DFT results

PBE+D3 run on Al₄As₃PO₁₆ [I4̄, #82] finished: mixing enthalpy with respect to I4̄ AlAsO₄ and I4̄ AlPO₄ = 1.590 meV atom⁻¹
DFT (PBEsol) run on (001) B27 titanium monosilicide surface, 10.0 Å film (remark: doubtful: it includes the strain energy of another functional's geometry) finished: surface energy γ = 2.70 J/m2
PBE+D3(BJ) run on alpha-tin monoxide [P4/nmm, #129], freestanding sheet, 3 layers finished: mean distance to the closest neighbouring atom = 2.247 Å, separation of the outermost nuclei along the surface normal = 11.91 Å, mean layer spacing = 4.782 Å
DFT (PBEsol) run on AgReO4 [I41/a], (001) surface, 8.7 Å film finished: E_vac − E_CBM = 5.30 eV
DFT-LDA run on Si₂CGe [R3m, #160], neutral missing C atom, 28-atom cell finished: average outward displacement of the defect's nearest neighbors = -0.234 Å, max. displacement of host atoms = 1.471 Å
PBE+D3 run on (112̄0) MgCdTe₂ surface [R3m, #160], 7.0 Å film finished: ionization energy = 5.49 eV
PET-OMAD-S (machine-learned potential) run on Mg₃Cu₂Ag₃ [C222, #21] finished: modulus of rigidity (Hill average) = 29.29 GPa, VRH-averaged elastic modulus E = 78.49 GPa, max. Γ phonon freq. (computed cell) = 319.3 cm-1, mixing enthalpy with respect to C222 Mg₃Cu₅ and C222 Mg₃Ag₅ = 21.86 meV atom⁻¹, Voigt-Reuss-Hill Poisson ratio ν_VRH = 0.340, polycrystalline P-wave velocity = 4.209 km/s
DFT (PBEsol) run on ScInGa₂O₆ [P3̄m1, #164], Ga-site Cd, 1 in 6 finished: M_tot per cell = 1 Bohr magnetons, largest local magnetic moment (spin contribution) = 0.208 Bohr magnetons
DFT (PBE) run on (111) PdMg₃ surface [Pm3̄m, #221], 7.2 Å film (remark: doubtful: it includes the strain energy of another functional's geometry) finished: surface energy γ = 0.80 J/m2
r2SCAN meta-GGA run on ScAlIn₂O₆ [R3, #146] finished: calculated band gap Eg = 3.36 eV
DFT (PBEsol) run on scandium tantalate [Cmmm, #65], neutral Sc antisite on the Ta site, 24-atom cell (remark: doubtful: the moment doesn't fit the electron count, so bands are partly filled on this k-mesh) finished: M_tot per cell = 0.783 Bohr magnetons, largest local magnetic moment (spin contribution) = 0.081 Bohr magnetons
DFT (PBEsol) run on LiCo2O4 [Imma], Na substituting for Li, 1 in 4 finished: a = 5.584 Å, length of lattice vector b = 5.705 Å, c = 8.079 Å, mean dopant-site bond length (CN = 6) = 2.141 Å, per-atom volume change ΔV/V0 = 2.436 %
DFT (PBE) run on HfNb₃O₈ [C222, #21] finished: formation energy from the elements = -2.70 eV atom⁻¹
HSE06 hybrid DFT run on CdPtF6 [R-3], neutral Cd vacancy, 32-atom cell finished: calculated maximum bandgap in the neighbourhood of the Fermi energy = 2.775 eV, calculated highest occupied to lowest unoccupied eigenvalue gap = 0.000 eV, M_tot per cell = 2 Bohr magnetons, largest local magnetic moment (spin contribution) = 0.257 Bohr magnetons
DFT (PBEsol) run on InAl4N5 [R-3m], neutral Al vacancy (site 2 of 2), 40-atom cell (remark: doubtful) finished: M_tot per cell = 0.002 Bohr magnetons, largest local magnetic moment (spin contribution) = 0.000 Bohr magnetons
DFT (PBEsol) run on (001) Na₃HF₂ surface [C2/m, #12], 6.3 Å film finished: calculated band gap Eg = 4.07 eV